Q: What does r2SCAN give for cleavage through a sheet of Ni on Cu sites in the (100) plane of Cu [Fm-3m, No. 225] (Ni coverage 3.92 atoms nm⁻² or 1 per 4 primitive 1×1 cells, no net cell charge, cleavage through a 1.79 Å interlayer gap)?
A: The cleavage stress σ at an opening of 2.2 Å (unrelaxed) is 5.03 GPa.

Task: estimate the RPBE//rev-vdW-DF2 result for Ir(CH2CHCHCH2)Cp adsorbed on Ir(100) (remark: the same calculation in rev-vdW-DF2 missed its lab check).
Answer: formation energy (against Ir(CH2CHCHCH2)Cp(g)) 0.16 eV and E_f [reference phases: Ir(s), CH4(g), H2(g)] 12.37 eV

Q: What does r2SCAN+rVV10 give for non-polar orthorhombic (Pbcn) HfO2 with N on 3.12% of the anion sites and compensating vacancies on 1.56% of the O sites (constrained to polar-phase (111) (ε_biaxial = +2%), own most stable orientation, Hf32O61N2 per cell) (remark: not checked against measurements)?
A: The energy relative to the polar orthorhombic Pca2_1 film is 60.0 meV per formula unit.

Q: What does r2SCAN+rVV10 give for a wurtzite Al0.67Sc0.33N(0001) capacitor with short-circuited Mo(110) electrodes (8 cation planes thick, ordered alloy with zigzag chains of the rarer cation, bcc Mo strained to fit the film, abrupt single-domain model, with Hf in place of all the outermost cations at its top interface, polarized away from the top interface, at the interface that the polarization points away from) (remark: not checked against measurements)?
A: The density of atomic contacts across the interface between film-side N and electrode-side Mo is 15.7 per nm², the shortest N(film)–Mo(electrode) distance is 2.10 angstrom, the average contact length d_avg from nitrogen in the film to molybdenum in the electrode is 2.22 angstrom, the density of atomic contacts across the interface between film-side Hf and electrode-side Mo is 42.2 per nm², the shortest Hf(film)–Mo(electrode) distance is 2.76 angstrom and the average contact length d_avg from hafnium in the film to molybdenum in the electrode is 3.33 angstrom.

Q: What does transition-state theory with Eckart tunneling on PBE0-D3(BJ)//ωB97X-D3(BJ) give for the gas-phase oxidative addition of SiHCl3 to Pt(CH2CHCH2)2 to form PtH(CH2CHCH2)2(SiCl3) (remark: the same calculation in ωB97M-V missed its lab check on rates; may be far slower at low pressure)?
A: The common logarithm of the high-pressure limiting rate coefficient in cm³ molecule⁻¹ s⁻¹ at 100 °C is -18.9, the common logarithm of the high-pressure limiting rate coefficient in cm³ molecule⁻¹ s⁻¹ at 200 °C is -18.1, the common logarithm of the high-pressure limiting rate coefficient in cm³ molecule⁻¹ s⁻¹ at 300 °C is -17.6 and the common logarithm of the high-pressure limiting rate coefficient in cm³ molecule⁻¹ s⁻¹ at 400 °C is -17.2.

Task: estimate the r2SCAN+rVV10 result for the etch step (*O)SiF3 + H2O(g) → *OH + SiF3(OH)(g) (H2O breaking the last Si-O back bond; once the site has reacted with 2 HF) on amorphous SiO2 with 1.4 free OH per nm² (at the Si that starts bonded to F at 1.56, F at 1.57, F at 1.58 and O at 1.59 Å, whose 1.59 Å bond breaks, 1.45 nm² cell) (remark: one patch of a glass that a learned potential made; one site of one small amorphous model; the surface is metastable, as it has a lower form).
Answer: Si-O distance at the transition state (a bond that the reaction forms) 1.69 Å, O-H distance at the transition state (a bond that the reaction forms) 1.26 Å, scissile O–H bond length in the transition structure 1.16 angstrom, scissile Si–O bond length in the transition structure 2.00 angstrom and lower limit of the transition-state imaginary vibrational frequency 1020 cm^-1

Task: estimate the HSE06 result for Al on Sn's site next to Al on Sn's site in rutile SnO2 [P42/mnm] (charge 0, spin 1, about C1 symmetry, nucleus: Sn with 6 O at 2.05 to 2.21 Å, 2.21 Å from the atom with the most spin).
Answer: atomic spin population (Voronoi partitioning) -0.007 electrons, spin-up minus spin-down s occupation in the atom's PAW sphere -0.004 electrons, l = 1 component of the spin population in the atom's PAW sphere -0.007 electrons, d contribution to the site's PAW-sphere spin magnetisation -0.002 electrons and f-electron spin density integrated over the atomic PAW sphere 0.001 electrons

Task: estimate the ωB97M-V//ωB97X-D3(BJ) result for gaseous PMe2(OiPr) (name: isopropoxydimethylphosphine).
Answer: contribution of phosphorus 3p atomic orbitals to the molecular orbital that loses an electron on vertical ionization 54 %, contribution of phosphorus 3s atomic orbitals to the molecular orbital that loses an electron on vertical ionization 14 %, contribution of oxygen 2p atomic orbitals to the molecular orbital that loses an electron on vertical ionization 13 %, contribution of hydrogen 1s atomic orbitals to the molecular orbital that loses an electron on vertical ionization 8 %, contribution of carbon 2p atomic orbitals to the molecular orbital that loses an electron on vertical ionization 8 % and rms radius of the hole orbital for vertical ionization 1.7 angstrom

Q: What does rev-vdW-DF2 give for Ni(iPr-dad)2 adsorbed on Al/Ni-terminated NiAl(110) precovered with 0.6 iPr-dad per nm² (1.64 nm² cell, iPr-dad: 1,4-diisopropyl-1,4-diazabutadiene)?
A: The longest intra-adsorbate C-C bond length is 1.53 angstrom, the maximum Ni–N bond distance in the adsorbate is 1.89 angstrom and the maximum C–N bond distance in the adsorbate is 1.48 angstrom.

Q: What does RPBE//rev-vdW-DF2 give for the reaction Sc(Me-amd)3* → Sc(Me-amd)2* + Me-amd* on Al/Sc-terminated Al3Sc(111) precovered with 3.4 C2H5 per nm² (2.03 nm² cell, Me-amd: N,N'-dimethylacetamidinate) (remark: the saddle has no imaginary mode on a rigid slab)?
A: The Ea,app (from the gas-phase reactant) is 3.18 eV and the difference in gas-referenced transition-state energy between the covered and clean surfaces (covered − clean) is 2.80 eV.

Q: What does HISS give for Zr-site Ba in m-ZrO2 (M_tot = 0 μ_B at q = 0, M_tot = 1 μ_B at q = -1) (remark: a lower electronic state was found; one charge is never the lowest (negative U); the host also self-traps holes; such barriers missed their lab check, and real ones can be far lower)?
A: The classical activation energy for hole capture at charge -1, from the CC diagram is 0.06 eV.

Q: What does DD-PBE0 on r2SCAN geometries give for an extra Ir atom in borosilicate glass with four B to 15 Si (charge 0, mean over cells) (remark: not checked against measurements; the glass is a bond-switching model)?
A: The activation barrier for moving 10 Å from the ground-state site is 1.97 eV.

Q: What does PBEsol on rescaled r2SCAN geometries give for N trapped at a vacancy of Si in NiSi2 [Fm-3m, No. 225] (N coordinated by 3 Si and 1 Ni) (remark: not checked against measurements)?
A: The Eb of interstitial N to the vacancy (no ZPE, Eb > 0 for attraction) is 0.25 eV and the N–vacancy binding energy (relative to interstitial N, positive for attraction, with r2SCAN ZPE correction) is 0.25 eV.

Q: What does PBEsol on rescaled r2SCAN geometries give for I trapped at a vacancy of Ni in Ni2Al3 [P-3m1, No. 164] (I coordinated by 4 Ni and 5 Al, one Al displaced from its site onto the Ni sublattice, vacancy formation energy included, I referenced to I2 gas and removed Ni to elemental Ni) (remark: not checked against measurements)?
A: The solution energy E_sol excluding zero-point energy is 4.59 eV and the heat of solution with the ZPE correction calculated in r2SCAN is 4.61 eV.

Q: What does PBEsol on HSE06 geometries give for Ga on Mg's site next to a vacancy of Mg in MgO [Fm-3m] (charge 0, spin 1/2, about Cs symmetry, nucleus: O with 5 Mg at 2.00 to 2.05 Å, 3.05 Å from the atom with the most spin) (remark: HSE06, which gave the structure, may spread the hole too far)?
A: The ¹⁷O hyperfine coupling (Axx + Ayy + Azz)/3 is -2.43 MHz, the anisotropic ¹⁷O hyperfine coupling constant b (A∥ = a + 2b) is -10.0 MHz, the ¹⁷O NQCC is 0.99 MHz and the atomic spin population (Voronoi partitioning) is 0.066 electrons.

Q: What does r2SCAN give for an extra Br atom in amorphous Ru50Ta50 (in one cell, at the most stable site, with nearby atoms Ru 2.43, Ru 2.56, Ta 2.57, Ru 2.58, Ta 2.72, Ta 2.73 Å away) (remark: a learned potential made the glass)?
A: The net Bader charge of the bromine atom is -0.61 e, the Br partial volume (approx.) is 19.8 Å3 and the largest displacement of any host atom (here Ru) is 1.42 angstrom.

Q: What does HSE06 give for near-interface V_Si in a SiO2/Si0.75Ge0.25(001) stack (Si0.75Ge0.25 strained to Si) (7.8 Å from interface 1 on the Si0.75Ge0.25 side, at a site with 1 Ge and 3 Si nearest neighbours) (remark: one site in one model; one charge is only metastable; this method missed its lab check)?
A: The (+1/0) charge transition level above the a-SiO2 VBM is 3.56 eV and the Ec − E(+1/0), amorphous SiO2 is 3.92 eV.

Task: estimate the r2SCAN on HSE06 geometries result for Ca on Al's site next to Hf on Al's site in alpha-Al2O3 [R-3c] (charge +1, spin 1/2, about C1 symmetry, nucleus: O with 3 Al at 1.86 to 1.94 Å, 1 O at 2.12 Å and 1 Ca at 2.13 Å, 2.12 Å from the atom with the most spin) (remark: in a test radical the isotropic part was over 25% off the all-electron value).
Answer: ¹⁷O hyperfine coupling (Axx + Ayy + Azz)/3 -86.1 MHz and anisotropic ¹⁷O hyperfine coupling constant b (A∥ = a + 2b) -68.8 MHz

Q: What does r2SCAN give for a Zn atom (bonded to 4 O; 3.93 Å from the defect) at interstitial H (charge -1; as a hydroxyl; nearest metals Zn at 2.5 Å, In at 2.6 Å, In at 2.8 Å, Zn at 2.8 Å and In at 3.5 Å) in amorphous ternary oxide containing indium and zinc in a mole ratio of 1 to 1 (remark: such values missed their lab check; a learned potential made the glass; it may ionize in a larger cell; metals trap two of the electrons, and in HSE06 such forms are almost never as stable as charge +1; includes a lasting rearrangement of the glass)?
A: The ⁶⁷Zn NQCC (C_Q) is 20.4 MHz and the EFG tensor asymmetry is 0.39.

Task: estimate the r2SCAN+rVV10//rev-vdW-DF2 result for CH2CH/Rh(100) (remark: the same calculation in rev-vdW-DF2 missed its lab check).
Answer: E_form using CH4 gas and H2 gas as references 1.28 eV

Q: What does HSE06 give for Hf-site Ta next to Hf-site Y in polar orthorhombic HfO2 [Pca2_1, No. 29] (charge +1, spin 1/2, about C1 symmetry, nucleus: Y with 8 O at 2.18 to 3.04 Å, part of the defect, 2.37 Å from the atom with the most spin) (remark: the electron may be partly the host's own; the isotropic part lacks core polarization)?
A: The smallest-magnitude principal component of A(⁸⁹Y) is 0.59 MHz, the ⁸⁹Y HFC principal value (middle in magnitude) is 2.06 MHz and the largest-magnitude principal component of A(⁸⁹Y) is 2.18 MHz.

Task: estimate the r2SCAN ΔSCF on HSE06 geometries result for an N atom (bonded to 4 Ga at 1.87 to 2.02 Å; 3.2 Å from the defect's centre; 5.9 Å into the GaN from the interface at the N face (000-1) of GaN) at an N vacancy (charge +3; 6.0 Å into the GaN from the interface at the N face (000-1) of GaN) in a stack of Si3N4/GaN (polar faces) (remark: atoms' shifts narrowly missed their lab check; one small model of the interface; a final state kept from drawing electrons into an empty level).
Answer: N 1s core-level shift (CLS) referenced to the same atom in the defect-free cell 1.26 eV

Task: estimate the r2SCAN ΔSCF result for a Ga atom (neighbours O at 1.80, 1.83, 1.83 and 1.86 Å; nearest metal Ga at 3.00 Å) in non-crystalline Ga2O3 (undefected host, quenched structure no. 8) (remark: not checked against measurements; a learned potential made the glass).
Answer: Ga 2p binding energy relative to the average for gallium in the defect-free film 0.11 eV

Task: estimate the r2SCAN+rVV10 with HSE06 band edges result for P at an interstitial site in GaAlSb2 [P-4m2, No. 115] (chemically ordered alloy) (remark: a lower state may be missing; a charge may not be stable; such peaks were too low in GaN).
Answer: luminescence band maximum for radiative capture of an electron by the defect with charge 0 0.42 eV

Task: estimate the PBEsol result for Os [P6_3/mmc, No. 194] (under (0001)[1-100] shear, all other stress components relaxed) (remark: the same calculation in r2SCAN missed its lab check).
Answer: ideal shear strength (first maximum of the true stress) 24.9 GPa

Task: estimate the r2SCAN result for As on Ga's site next to B on Ga's site in zinc-blende GaAs [F-43m] (charge +1, Cs symmetry).
Answer: average B–As bond length (4 bonds of the defect B, 64-site supercell, single k-point) 2.160 angstrom and total magnetic moment (spin contribution) 1 μB

Task: estimate the RPBE-D3//r2SCAN+rVV10 result for EtSH adsorbed on fluorinated bixbyite In2O3(111), with 10.1 F per nm² (adsorbed without dissociation, 0.56/nm²) (remark: not checked against measurements; one of several forms of this termination).
Answer: adsorption energy E_ads (negative = exothermic) -1.09 eV

Q: What does PBE0-D3(BJ) give for the gas-phase reaction CH2CHNCCH2 → CH2CNH + C2H2 (remark: not checked against measurements)?
A: The molar reaction enthalpy at 298 K is 168.2 kJ/mol and the reaction entropy change, ΔSr, at 298 K and 1 bar is 145 J/(mol K).

Task: estimate the HSE06 on r2SCAN geometries result for an O atom (neighbours Ga at 1.85 Å (which has 4 O), Zn at 2.06 Å (3 O), In at 2.12 Å (5 O), Zn at 2.16 Å (4 O); 2.47 Å from the defect) at an O vacancy (charge 0; the missing O was bonded to 1 Ga and 2 Zn; nearest metals Ga at 1.4 Å, Zn at 1.5 Å, Zn at 2.1 Å, Zn at 3.1 Å and In at 3.5 Å) in In-Ga-Zn oxide (amorphous, 2:1:3 metal atomic ratio) (remark: such values missed their lab check; a learned potential made the glass).
Answer: C_Q(¹⁷O) 3.78 MHz and EFG tensor asymmetry 0.45

Task: estimate the TASK result for an O vacancy near the interface of amorphous SiO2 on β-Ga2O3(010) (5.8 Å into the amorphous SiO2 from interface 1, at a site bonded to 2 Si) (remark: one site in one model; shallow levels aren't counted; includes a wider rearrangement of the stack).
Answer: most stable charge state q with Fermi level at the valence-band maximum of β-Ga2O3 2 e and favored defect charge state with the Fermi level at EC of β-Ga2O3 0.00 e

Task: estimate the r2SCAN + T-matrix and Boltzmann transport result for Ga-site Pb in ZnInGaO4 [R3m, No. 160] (ordered approximant, 1e20 defects/cc, each with charge +1, excl. free-carrier scattering, directional avg.) (remark: this method missed its lab check on dopants that give free carriers; the real, disordered material conducts heat much less well).
Answer: κL (300 K, defect mass perturbation only) 19.9 W/m-K

Task: estimate the HISS result for Ge at a substitutional site next to In at a substitutional site in Si (M_tot = 1 μ_B at q = 0, M_tot = 0 μ_B at q = -1) (remark: from an extrapolated curve; such values missed their lab check).
Answer: lattice relaxation energy in charge state 0, starting from the relaxed structure of charge state -1 0.14 eV and Huang–Rhys S of the final charge state 0 after a vertical transition at the geometry of charge state -1 6.3